Calculated properties

At the ωB97X-D3(BJ) level, gaseous TiCl3(NEt2) (name: trichloro(diethylamido)titanium) shows a minimum center–ligand bond length r(Ti–Cl) of 2.186 Å, a center-to-ligand d_max(Ti–Cl) of 2.207 Å, a R_Ti–N of 1.807 Å, a minimum bond angle θ(Cl–Ti–Cl) of 111 °, a max. bond angle Cl-Ti-Cl of 112 ° and a Cl-Ti-N bond angle (min.) of 107 °.

At the ωB97X-D3(BJ) level, gaseous TiCl3(OSiMe3)⁺ (doublet, cation of: trichloro(trimethylsiloxo)titanium) shows a minimum center–ligand bond length r(Ti–Cl) of 2.139 Å, a center-to-ligand d_max(Ti–Cl) of 2.165 Å, a R_Ti–O of 1.819 Å, a minimum bond angle θ(Cl–Ti–Cl) of 110 °, a max. bond angle Cl-Ti-Cl of 113 ° and a Cl-Ti-O bond angle (min.) of 104 °.